DFT results

We ran DFT (r2SCAN) on the (210) surface of SrCaTi2O6 (Pmc21) (ending in O over O and O, from the bulk band edges) and found that its ionization energy is 6.76 eV.
When a (110)-oriented surface of cubic InGa₇As₈ (F4̄3m, cubic) (top layer InGa₃As₄, then Ga₄As₄, from the bulk band edges) is calculated with hybrid DFT (HSE06), the ionization energy is 5.22 eV.
When the (11-23) surface of HoAl3(BO3)4 (R32) (ending in O (out of Al2BO) over half a plane of B, Ho, half a plane of O, O, O (out of 3 O), AlBO (out of Al2BO), 2 O, half a plane of O and Al, from the bulk band edges) is calculated with hybrid DFT (HSE06) (remark: 4f levels left out), the ionization energy is 8.43 eV.
We ran hybrid DFT (HSE06) on the (101) surface of Cd2SnSiP4 (I-4) (ending in half a plane of P over Cd, P and Sn, from the bulk band edges) and found that its ionization energy is 5.20 eV.
When the (0001) surface of MoSe2 (P-6m2) (ending in Se over Mo, from the bulk band edges) is calculated with hybrid DFT (HSE06), the ionization energy is 5.64 eV.
We ran DFT (r2SCAN) on a (100)-oriented surface of orthorhombic Nb₂Pd₃S₈ (Pbam, orthorhombic) (top layer S, then Pd, S, S, Nb and S, from the bulk band edges) and found that its ionization energy is 5.70 eV.
When a (101̄)-oriented surface of double perovskite Ca₂CrTaO₆ (top layer 2 O, then O, from the bulk band edges) is calculated with hybrid DFT (HSE06), the ionization energy is 6.37 eV.
We ran hybrid DFT (HSE06) on the (0001) surface of HgP2 (P63/mmc) (ending in P over P, from the bulk band edges) and found that its ionization energy is 4.91 eV.
We ran hybrid DFT (HSE06) on a (010)-oriented surface of triclinic Na₃Th(PO₄)(P₂O₇) (P1̄, triclinic) (top layer O, then half a layer of Na and O, from the bulk band edges) and found that its ionization energy is 7.90 eV.
We ran r2SCAN+rVV10 on a (104̄)-oriented surface of monoclinic ReO₂F₃ (P2₁/c, monoclinic) (top layer OF (out of ReO₂F₂), then ReOF (out of ReO₂F₂) and F, from the bulk band edges) and found that its ionization energy is 9.51 eV.
When a (0001)-oriented surface of trigonal W₃Se₂S₄ (P3m1, trigonal) (top layer S, then W, S, S, W, S and Se, from the bulk band edges) is calculated with r2SCAN+rVV10, the ionization energy is 5.31 eV.
When a (001)-oriented surface of triclinic Tl₄Nb₂S₁₁ (P1̄, triclinic) (top layer S, then Tl, from the bulk band edges) is calculated with r2SCAN+rVV10, the ionization energy is 5.13 eV.
We ran hybrid DFT (HSE06) on a (101̄1)-oriented surface of hexagonal Bi₂Si₃O₉ (P6₃/m, hexagonal) (top layer SiO, then O, from the bulk band edges) and found that its ionization energy is 6.48 eV.
When a (100)-oriented surface of orthorhombic Ge₃O₄ (Pbam, orthorhombic) (top layer GeO, then O, from the bulk band edges) is calculated with DFT (r2SCAN), the ionization energy is 5.77 eV.
When a (010)-oriented surface of monoclinic CaWO₄ (P2/c, monoclinic) (top layer 2 O, then Ca, from the bulk band edges) is calculated with hybrid DFT (HSE06), the ionization energy is 8.30 eV.
We ran hybrid DFT (HSE06) on a (105)-oriented surface of tetragonal Cu₂MgSiSe₄ (I4̄2m, tetragonal) (top layer Se, then Cu, Si, Se and Se, from the bulk band edges) and found that its ionization energy is 5.66 eV.
When the (01-1) surface of gamma-CuMoO4 (P-1) (ending in 3 O over 3 Mo, from the bulk band edges) is calculated with DFT (r2SCAN), the ionization energy is 7.56 eV.
We ran DFT (r2SCAN) on a (100)-oriented surface of orthorhombic Cd₂BeO₃ (Cmc2₁, orthorhombic) (top layer BeO, then O, from the bulk band edges) and found that its ionization energy is 6.80 eV.
We ran DFT (r2SCAN) on a (001)-oriented surface of triclinic Sr₄Hf₃SnO₁₂ (P1̄, triclinic) (top layer 2 O, then 2 Hf, from the bulk band edges) and found that its ionization energy is 6.10 eV.
We ran hybrid DFT (HSE06) on a (112̄0)-oriented surface of rhombohedral BaGeF₆ (R3̄, rhombohedral) (top layer F, then F and F, from the bulk band edges) and found that its ionization energy is 10.88 eV.
When a (011)-oriented surface of alpha-Ca(BH₄)₂ (Fddd, orthorhombic) (top layer B, then 3 H, from the bulk band edges) is calculated with hybrid DFT (HSE06), the ionization energy is 8.92 eV.
When the (001) surface of CuNb3O8 (P21/c) (ending in O over O, from the bulk band edges) is calculated with DFT (r2SCAN), the ionization energy is 6.59 eV.
When the (110) surface of SrCaAuBi (F-43m) (ending in SrCaAuBi over SrCaAuBi, from the bulk band edges) is calculated with r2SCAN+rVV10, the ionization energy is 3.31 eV.
When the (100) surface of Ba3Al2N4 (Pnna) (ending in 2 Ba over 2 N and 2 N, from the bulk band edges) is calculated with DFT (r2SCAN) (remark: The ionisation energy lies outside the usual range, so it may be wrong), the ionization energy is 1.22 eV.
We ran r2SCAN+rVV10 on a (101̄1)-oriented surface of trigonal InGeTe₃ (P3̄1m, trigonal) (top layer Te, then In, from the bulk band edges) and found that its ionization energy is 5.44 eV.
When a (001)-oriented surface of monoclinic Ba₂TeSe₅ (Cm, monoclinic) (top layer BaSe₂, then Te, from the bulk band edges) is calculated with hybrid DFT (HSE06), the ionization energy is 4.65 eV.
We ran hybrid DFT (HSE06) on a (100)-oriented surface of monoclinic Ba₅B₄O₁₀F₂ (C2/c, monoclinic) (top layer half a layer of Ba, then O, from the bulk band edges) and found that its ionization energy is 4.34 eV.
When a (203̄)-oriented surface of triclinic PtSi₃P₂ (P1, triclinic) (top layer PtSi₁.₅P (out of PtSi₂P), then SiP, from the bulk band edges) is calculated with hybrid DFT (HSE06), the ionization energy is 5.45 eV.
When the (100) surface of Tl2HgSnSe4 (I-42m) (ending in 2 Se over Tl2HgSn, from the bulk band edges) is calculated with hybrid DFT (HSE06), the ionization energy is 5.48 eV.
We ran hybrid DFT (HSE06) on the (0001) surface of LaFeN2 (P3121) (ending in half a plane of La over N, from the bulk band edges) and found that its ionization energy is 4.03 eV.
We ran hybrid DFT (HSE06) on a (210)-oriented surface of orthorhombic VRhAs (Pnma, orthorhombic) (top layer As, then V, from the bulk band edges) and found that its ionization energy is 4.35 eV.
When a (111)-oriented surface of triclinic TmWO₄Cl (P1̄, triclinic) (top layer Tm, then O, from the bulk band edges) is calculated with hybrid DFT (HSE06) (remark: 4f levels left out), the ionization energy is 7.54 eV.